interstitial O near the Al₂O₃–GaAs(001) interface (Ga-terminated GaAs), 0.7 Å into the GaAs from interface 2, the lower cation-terminated (001) face of GaAs against Al2O3, bonded to 4 Al at charge 0, bonded to 2 Al at charge -2
functional: HSE06
remark: one site in one model; the defect moves or rebonds away from this site
net spin magnetic moment in charge state 0: 0.00 μB
shortest bond length of the O atom, to Al, charge state 0: 1.790 Å
q_IAO(O), charge state 0: -0.87 e

near-interfacial indium vacancy in the Al₂O₃/In₀.₅Ga₀.₅As(110) system, 7.0 Å into In₀.₅Ga₀.₅As from interface 2, lower (110) face of In₀.₅Ga₀.₅As against Al₂O₃, site bonded to 4 As
functional: HSE06
remark: one site in one model
net spin magnetic moment in charge state -2: 1 μB
shortest distance between As atoms on opposite sides of the vacancy, charge state -2: 3.57 Å
largest atomic Hirshfeld spin population, on As, charge state -2: 0.51 μB

C on O's site with added F near the interface of amorphous HfO2 on amorphous InGaZnO4, 0.9 Å into the amorphous InGaZnO4 from interface 1
functional: HSE06
remark: one site in one model
net spin magnetic moment in charge state -1: 0.00 μB

near-interface N vacancy complexed with 2 H atoms at Al₂SiO₅/GaN(0001), 1.5 Å into the GaN from its (0001) gallium-face interface with Al₂SiO₅ (interface 1)
functional: HSE06
remark: one site in one model
net spin magnetic moment in charge state +2: 1 μB
largest atomic Hirshfeld spin population, on Ga, charge state +2: 0.40 μB

O vacancy near an interface of the Hf₀.₅Zr₀.₅O₂/SiO₂/Si(001) stack, 3.6 Å into the amorphous Hf0.5Zr0.5O2 from interface 2, the first interface of SiO2 with Hf0.5Zr0.5O2, at a site bonded to 1 Hf + 3 Zr
functional: HSE06
remark: one site in one model
net spin magnetic moment in charge state 0: 0.00 μB
shortest Zr-Hf distance across the vacancy in charge state 0: 3.11 Å

N on O's site near the interface of SiO2 on the polar faces of GaN, 1.3 Å into the amorphous SiO2 from interface 1, the Ga face, (0001), of GaN against SiO2, at a site bonded to 1 Ga + 1 Si
functional: HSE06
remark: one site in one model
net spin magnetic moment in charge state 0: 1 μB
shortest bond length of the N atom, to Si, charge state 0: 1.738 Å
q_IAO(N), charge state 0: -0.71 e
largest atomic Hirshfeld spin population, on N, charge state 0: 0.80 μB

near-interfacial Cu_i defect in an a-Al₂O₃/a-InGaZnO₄ stack, within amorphous InGaZnO₄, 1.2 Å off interface 1, attached to 4 O in charge state q = +3, to 3 O in charge state q = +1
functional: HSE06
remark: one site in one model
net spin magnetic moment in charge state +3: 0.00 μB
shortest bond length of the Cu atom, to O, charge state +3: 1.800 Å
q_IAO(Cu), charge state +3: 1.40 e

H interstitial defect in the vicinity of the monoclinic HfO₂(001)/a-SiO₂ interface, d = 0.2 Å from interface 2 into a-SiO₂, bonding: 1 O (q = +2), 1 Hf + 1 Si (q = -1)
functional: HSE06
remark: one site in one model; its rebonding leaves an atom further out short of a bond; the H stays a proton, with its electrons on the stack's own atoms
net spin magnetic moment in charge state 0: 1 μB
shortest bond length of the H atom, to O, charge state 0: 0.966 Å
q_IAO(H), charge state 0: 0.39 e
largest atomic Hirshfeld spin population, on Si, charge state 0: 0.69 μB

one Cl atom on free-standing monolayer h-BN with an O-substituted single B vacancy (its 3 rim atoms replaced by O), at the top of the permeation barrier
functional: r²SCAN+rVV10
remark: bonds of the sheet break open
total magnetic moment μ_tot (spin contribution): 1 μB

H interstitial near the interface of SiO₂ and Si₀.₇₅Ge₀.₂₅(110) strained to Si, 0.3 Å deep in Si₀.₇₅Ge₀.₂₅ from interface 1, bonded to 2 Si in the +1 charge state and to 1 Si in the -1 state
functional: HSE06
remark: one site in one model; its rebonding leaves an atom further out short of a bond
net spin magnetic moment in charge state 0: 1 μB
shortest bond length of the H atom, to Si, charge state 0: 1.516 Å
q_IAO(H), charge state 0: -0.16 e
largest atomic Hirshfeld spin population, on Si, charge state 0: 0.32 μB

a Si vacancy near the interface of Si2N2O on Si(001), 2.3 Å into the Si from interface 1, at a site bonded to 4 Si
functional: HSE06
remark: one site in one model
net spin magnetic moment in charge state 0: 0.00 μB
shortest distance between Si atoms on opposite sides of the vacancy, charge state 0: 2.41 Å

O vacancy near the HfO₂-on-Ge(001) interface after H addition to the defect, 0.4 Å into amorphous HfO₂ from interface 1, the upper Ge(001) face against HfO₂
functional: HSE06
remark: one site in one model; the passivant doesn't stay bonded at the defect
net spin magnetic moment in charge state +1: 0.00 μB
shortest bond length of the H atom, to O, charge state +1: 0.979 Å
q_IAO(H), charge state +1: 0.40 e